Ca3Pt4Zn7 [P-1], Al substituting for Zn (next to 3 Pt and 5 Zn), 1 in 14
functional: HSE
substitutional energy: -0.6 eV

tetragonal CoNiCu3Al5 [P4mm], Ga replacing Al (site 5 of 5), sublattice concentration 1/20
functional: r2SCAN+rVV10
remark: doubtful: it includes the strain energy of another functional's geometry
substitutional energy: 0.5 eV

trigonal Ni4Cu3In3 [P-3m1], Zn replacing Cu (6-fold site), sublattice concentration 1/9
functional: r2SCAN-L
substitutional energy: -0.5 eV

monoclinic In3Al3As4Sb2 [P2], Cd replacing In (next to 2 As and 2 Sb), sublattice concentration 1/6
functional: r²SCAN
remark: doubtful
substitutional energy: 0.7 eV

cubic K2TaSnO6 [Fm-3m], Sb replacing Sn, sublattice concentration 1/4
functional: GGA-PBEsol
substitutional energy: -1.0 eV

tetragonal CoNi8 [I4/mmm], Cu replacing Ni (next to 1 Co and 11 Ni), sublattice concentration 1/24
functional: r²SCAN
substitutional energy: 0.3 eV

orthorhombic Zr4BN2 [Cmcm], C replacing N, sublattice concentration 1/12
functional: LDA
remark: doubtful: it includes the strain energy of another functional's geometry
substitutional energy: 2.7 eV

AgCl [R3m], Se substituting for Cl (site 2 of 4), 1 in 16
functional: LDA
remark: doubtful: it includes the strain energy of another functional's geometry
substitutional energy: 1.3 eV